* ScPdSn in F$\bar{4}$3m, No. 216: r2SCAN energy above competing phases 13 meV/atom, states at Fermi level 0.91 per eV per atom
* BaLaZr$_{3}$Os$_{2}$SnS in P4/nmm, No. 129: r2SCAN energy above competing phases 16 meV/atom, cohesive energy 6.09 eV/atom, states at Fermi level 0.37 per eV per atom
* La$_{12}$BiMg$_{3}$Al$_{5}$Se$_{27}$ in P1, No. 1: r2SCAN energy above competing phases 22 meV/atom
* silicon monoselenide in Cmc2$_{1}$, No. 36: r2SCAN+rVV10 energy above competing phases 47 meV/atom
* InAl$_{3}$Te$_{6}$ in P3$_{2}$, No. 145: r2SCAN+rVV10 energy above competing phases 0 meV/atom
* MgSc₈In₂₂TcS₄₈ in R3, rhombohedral: r2SCAN energy above competing phases 56 meV/atom
* Zr$_{5}$Cd$_{4}$SnB$_{8}$ in R3m, No. 160: r2SCAN energy above competing phases 40 meV/atom, states at Fermi level 0.19 per eV per atom
* Sc$_{2}$Nb$_{5}$Ga$_{3}$Al$_{20}$ in Cmmm, No. 65: r2SCAN energy above competing phases 32 meV/atom, cohesive energy 4.44 eV/atom, states at Fermi level 0.18 per eV per atom
* Zr$_{8}$Ga$_{3}$Ge$_{11}$BiTe in Amm2, No. 38: r2SCAN energy above competing phases 28 meV/atom, states at Fermi level 0.26 per eV per atom
* CsBa3Ir6O19 in R3: r2SCAN (remark: with spin-orbit coupling) energy above competing phases 32 meV/atom
* Cu$_{5}$Al$_{25}$TeS$_{39}$ in P1, No. 1: r2SCAN+rVV10 energy above competing phases 44 meV/atom
* CsGaC$_{9}$Te$_{2}$ in Fmmm, No. 69: r2SCAN+rVV10 energy above competing phases 44 meV/atom, states at Fermi level 0.02 per eV per atom
* CaSn(BO3)2 in R-3: r2SCAN energy above competing phases -16 meV/atom
* La$_{3}$Cu$_{3}$Bi$_{4}$ in I$\bar{4}$3d, No. 220: r2SCAN (remark: with spin-orbit coupling) energy above competing phases 44 meV/atom
* Sr$_{23}$CePoTe$_{7}$O$_{48}$ in P$\bar{1}$, No. 2: r2SCANh energy above competing phases 29 meV/atom
* PbCu$_{6}$MnW$_{8}$O$_{32}$ in C2, No. 5: r2SCAN+U energy above competing phases 34 meV/atom
* Cs$_{3}$KAu$_{4}$ in P4/mmm, No. 123: r2SCAN+rVV10 (remark: with spin-orbit coupling) energy above competing phases 35 meV/atom
* MgRe$_{2}$N$_{4}$ in Cmm2, No. 35: r2SCAN energy above competing phases 14 meV/atom
* (AsH$_{3}$)(H$_{2}$S)$_{7}$(As$_{4}$S$_{4}$)$_{4}$ in P1, No. 1: r2SCAN+rVV10 energy above competing phases 24 meV/atom
* CdGa$_{7}$Al$_{7}$PbAs$_{16}$ in C2, No. 5: HSE06 energy above competing phases 28 meV/atom
* Ca$_{15}$Zn$_{4}$BeO$_{20}$ in P1, No. 1: r2SCANh energy above competing phases 96 meV/atom
* La7Cu6RhO21 in R-3: r2SCAN energy above competing phases 7 meV/atom, states at Fermi level 0.07 per eV per atom
* Mg$_{3}$In$_{2}$SnTe$_{8}$ in P$\bar{4}$, No. 81: r2SCAN+rVV10 energy above competing phases 50 meV/atom
* Ni$_{3}$Rh$_{2}$AgGa$_{4}$Bi in Cmcm, No. 63: r2SCAN (remark: with spin-orbit coupling) energy above competing phases 89 meV/atom